Computed values

r2SCAN meta-GGA run on Mg5Zn3O8 [F222], neutral Mg vacancy (site 1 of 3), 32-atom cell finished: largest local magnetic moment (spin contribution) = 0.269 μ_B
r2SCAN+rVV10 run on TaFeMg2O6 [R3] (remark: not the ground state) finished: largest local magnetic moment (spin contribution) = 3.995 μ_B
r2SCAN meta-GGA run on KMnF3 [P21/m], (100) surface, 8.8 Å film (remark: not the ground state) finished: largest local magnetic moment (spin contribution) = 4.624 μ_B
DFT (PBEsol) run on SnSrO3 [Imma], substitutional Ir impurity at the Sr site (Ir_Sr), 1 in every 8 substituted (remark: doubtful: the result may have an error that comes from the set-up or the analysis) finished: largest local magnetic moment (spin contribution) = 1.948 μ_B
HSE06 hybrid DFT run on Ni2CaO5 (100) [Pmmn], 8.9 Å thick finished: largest local magnetic moment (spin contribution) = 0.868 μ_B
r2SCAN meta-GGA run on Cr5CsS8 [C2/m] (remark: not the ground state) finished: largest local magnetic moment (spin contribution) = 2.927 μ_B
HSE06 hybrid DFT run on wurtzite MnTe [P63mc], (11-20) surface, 6.6 Å film (remark: not the ground state) finished: largest local magnetic moment (spin contribution) = 4.547 μ_B
DFT (PBEsol) run on VZnLa2O6 (11-20) [R-3], 8.4 Å thick (remark: doubtful: the result may have an error that comes from the set-up or the analysis) finished: largest local magnetic moment (spin contribution) = 0.874 μ_B
r2SCAN meta-GGA run on MnCaF6 (100) [C2/m], 11.7 Å thick finished: largest local magnetic moment (spin contribution) = 2.565 μ_B
r2SCAN meta-GGA run on VCl3 [P-31m] finished: largest local magnetic moment (spin contribution) = 1.815 μ_B
BLYP+U+SOC run on wolframite WNiO4, substitutional Gd impurity at the W site (Gd_W), 1 in every 4 substituted (remark: not the ground state) finished: largest local magnetic moment (spin contribution) = 6.779 μ_B, highest atom-resolved orbital moment mL in absolute value = 0.154 μ_B
DFT (PBEsol) run on Ga4Cu3InO8 [Pmm2], neutral O-site vacancy (V_O) (site 2 of 4), supercell size: 32 atoms finished: largest local magnetic moment (spin contribution) = 0.005 μ_B
DFT (PBEsol) run on GaNiFeNb [I-4m2], substitutional Zn impurity at the Fe site (Zn_Fe), 1 in every 8 substituted (remark: doubtful) finished: largest local magnetic moment (spin contribution) = 0.109 μ_B
HSE03 run on HoH3O3 (0001) [P6_3/m], 3.5 Å thick finished: largest local magnetic moment (spin contribution) = 3.933 μ_B
HSE06+D3(BJ) run on HfTiV2Se8 [C2/m], sheet, 1 layer finished: largest local magnetic moment (spin contribution) = 1.656 μ_B
r2SCAN meta-GGA run on orthorhombic perovskite NbKO3, substitutional Si impurity at the O site (Si_O) (6-fold site), 1 in every 18 substituted (remark: doubtful: differences from other cells or methods may come from unequal k-meshes, smearings or other settings) finished: largest local magnetic moment (spin contribution) = 0.711 μ_B
DFT (PBEsol) run on rhombohedral NdOF (11-20), 3.9 Å thick finished: largest local magnetic moment (spin contribution) = 2.830 μ_B
DFT-LDA run on RbCoBiCl6 [P312] finished: largest local magnetic moment (spin contribution) = 2.423 μ_B
HSE06 hybrid DFT run on Ag3CrS4 [Fmm2] finished: largest local magnetic moment (spin contribution) = 2.018 μ_B
rVV10 run on NpSeO5 [P2_1/m], sheet, 1-layer-thick film finished: largest local magnetic moment (spin contribution) = 0.775 μ_B
AM05 run on VZnO3 (001) [Pnma], 7.5 Å thick finished: largest local magnetic moment (spin contribution) = 1.557 μ_B
PBEsol+SOC run on AgAu2Mn (100) [I-4m2], 4.0 Å thick finished: largest local magnetic moment (spin contribution) = 4.156 μ_B, highest atom-resolved orbital moment mL in absolute value = 0.019 μ_B
LDA+U run on HfMnAs2O8 [I-4m2] (remark: not the ground state) finished: largest local magnetic moment (spin contribution) = 4.638 μ_B
HSEsol run on VMoNb2S8 [Pmm2] finished: largest local magnetic moment (spin contribution) = 1.395 μ_B